Computed values

At the r2SCAN level, B on Si's site next to Mg on Si's site in alpha-quartz SiO2 (space group P3221) (charge -1, atom: B with 3 O at 1.36 to 1.38 Å, part of the defect) shows a ground-state Bader charge of B of 2.39 e.

According to r2SCAN, B trapped at a vacancy of W in WN (space group Pm-3m) (B next to 3 N) has a q$_{Bader}$(B) of 2.19 e and a QTAIM atomic basin volume of B of 2.0 Å3.

At the r²SCAN on r²SCAN+rVV10 geometries level, a B atom (bonded to 3 Cl, and to O of the surface) of intact adsorbed BCl3 on amorphous Si2N2O with 1.7 NH2, 3.4 OH and 3.4 NH per nm² (coverage 0.85 per nm²) (remark: one small patch, and a learned potential made the glass; the surface is metastable, as it has a lower form; a bond of the surface opens) shows a Bader charge on B in the ground state of 2.14 e, a final-state partial charge on B from Bader analysis, including the charge of the core hole of 1.06 e and a Bader electrons gained by the adsorbate upon core-hole creation (overestimates the charge transfer) of 0.41.

At the r²SCAN on r²SCAN+rVV10 geometries level, a B atom (bonded to 3 Cl, and to N of the surface) of intact adsorbed BCl3 on clean β-Si$_3$N$_4$(10$\bar{1}$0) slab (coverage 0.76 per nm²) (remark: at best metastable, as a reacted form is lower; a bond of the surface opens) shows a Bader charge on B in the ground state of 2.05 e.

At the r2SCAN level, B on Mg's site next to Li on Mg's site in MgO (space group Fm-3m) (charge 0, atom: B with 3 O at 1.40 to 1.43 Å, 2 Mg at 2.41 Å and 1 Li at 2.43 Å, part of the defect) shows a ground-state Bader charge of B of 2.34 e.

According to r2SCAN, a defect pair of In-site B and H in an interstitial position in zinc blende indium phosphide (space group F$\bar{4}$3m) (charge -1, atom: B with 1 H at 1.21 Å and 3 P at 2.05 Å, part of the defect) has a ground-state Bader charge of B of 0.97 e.

According to r2SCAN, a defect pair of B-site Be and B-site Si in c-boron nitride (charge 0) has an average Bader charge of 2 B atoms 3.4 Å from the defect center of 2.20 e, an atoms-in-molecules (AIM) charge of one boron atom 3.5 Å from the defect's center of 2.20 e and an atoms-in-molecules (AIM) charge of one boron atom 3.8 Å from the defect's center of 2.20 e.

At the r2SCAN level, a defect pair of Al-site B and Al-site Ga in wurtzite aluminum nitride (charge 0, atom: B with 4 N at 1.66 to 1.69 Å, part of the defect) shows a ground-state Bader charge of B of 2.16 e.